Ba2LaNb0.25Bi0.75O6 (C2/m, no. 12), random solid solution by r²SCAN => volume 16.8 Å³/atom